Simulation summary

A neutral Cu-site vacancy (V_Cu) in Pt3Cu [Cmmm, No. 65] (Pt-rich environment, 32 atoms per supercell) was studied in HSE06 hybrid DFT (remark: doubtful: it includes the strain energy of another functional's geometry), where its E_form equals 0.55 eV.
YInSe3 [R3m] was studied in HSE06+D3(BJ), where its calculated largest gap near E_F equals 1.486 eV and its calculated HOMO-LUMO energy gap ΔE_HL equals 1.486 eV.
Within r2SCAN meta-GGA, a neutral Nb-site vacancy (V_Nb) (site 1 of 2) in Nb6O [C2/m, No. 12] (28-site supercell) is found to have an avg. 1NN radial relaxation around the defect (+ outward, − inward) of -0.062 Å and a largest host-atom relaxation distance of 0.090 Å.
A (100)-oriented surface of zinc diarsenide (ZnAs2) [P43212, No. 96] (slab thickness = 8.0 Å) was studied in MS0, where its calculated smallest direct gap equals 0.636 eV. Experimentally, bulk ZnAs2 (P21/c) has a band gap of 0.92 eV.
Within HISS, Al3B2As5 [Imm2, No. 44] is found to have a calculated smallest direct gap of 1.820 eV.
Within DFT (PBEsol), a Sn substitutional on Ga (Sn_Ga) in CuGaW2O8 [C2/c, No. 15] (on 1 of 4 sublattice sites) is found to have a ΔE_sub of 1.73 eV.
Within PET-OMat-S (machine-learned potential), GdPd2Ga3 [P6/mmm, No. 191] is found to have a compression modulus of 101 GPa.
A Se substitutional on Zn (Se_Zn) in β-zinc molybdate (on 1 of 4 sublattice sites) was studied in BEEF-vdW (remark: doubtful: the run may have ended in a false, metastable or unconverged electronic or spin state), where its net spin magnetization integrated over the cell equals 0.026 μ_B.
In5Cl3I2 [C2/m, No. 12] was studied in DFT-LDA (remark: doubtful: it includes the strain energy of another functional's geometry), where its E_form equals -0.82 eV per atom.
Cu3PtZn [C2/c, No. 15] was studied in r2SCAN meta-GGA, where its lattice parameter a equals 4.541 Å, its b-axis lattice constant equals 13.11 Å, its length of lattice vector c equals 4.555 Å, its D_calc equals 11.80 g/cm3, its ⟨d_NN⟩ equals 2.582 Å and its interaxial angle β in the conventional cell equals 110.5 degrees.
The (010) surface of Cu2ZnSiO4 [C2/m] (5.6 Å film) was studied in r²SCAN+rVV10, where its specific surface energy equals 0.78 J/m².
A (100) thin film of BaAu2InSn (around 9 angstroms thick, outermost gold swapped out for palladium) was studied in DFT (PBEsol), where its workfunction equals 3.71 eV.
Within r2SCAN meta-GGA, MgZnS2(110) surface [I-42d, No. 122] (slab thickness = 3.9 Å) is found to have a VBM depth below vacuum of 6.59 eV.
The neutral K self-interstitial (K_i) in K4Cu2AsSb [Amm2, No. 38] (32 atoms per supercell, pure elements as reference) was studied in HSE06 hybrid DFT (remark: doubtful: it includes the strain energy of another functional's geometry), where its E_form equals 2.27 eV.
A neutral Mn-on-Sc antisite in Sc2MnS4 [Fd-3m] (28-atom cell, from the pure elements) was studied in HSE06 hybrid DFT (remark: not the ground state), where its E_form equals 3.99 eV.
rutile magnesium fluoride(100) surface (slab thickness = 13.9 Å) was studied in HSE12, where its VBM depth below vacuum equals 11.64 eV.